First-principles data

HSE06 on r2SCAN+rVV10 geometries predicts that polar o-Hf0.5Zr0.5O2 with 3.12% of the cations replaced by Be and 1.56% of the O sites left vacant as compensation ((111) film at 0% biaxial strain, one quasi-random Zr16Hf15BeO63 cell, uniform polarization reversal with oxygen crossing the cation planes, through Pbcm) has a calculated band gap (at the transition state) of 5.14 eV.

G0W0@ωB97X-D3(BJ)//ωB97X-D3(BJ) predicts that gaseous Co(MeCp)(chd) (name: (1,3-cyclohexadiene)(methylcyclopentadienyl)cobalt) (remark: not checked against measurements) has a binding energy of occupied level 1 counted down from the HOMO, degenerate levels counted once of 7.1 eV, a binding energy of occupied level 2 counted down from the HOMO, degenerate levels counted once of 7.3 eV, a binding energy of occupied level 3 counted down from the HOMO, degenerate levels counted once of 7.7 eV, a binding energy of occupied level 4 counted down from the HOMO, degenerate levels counted once of 8.2 eV, a binding energy of occupied level 5 counted down from the HOMO, degenerate levels counted once of 8.3 eV and a binding energy of occupied level 6 counted down from the HOMO, degenerate levels counted once of 9.0 eV.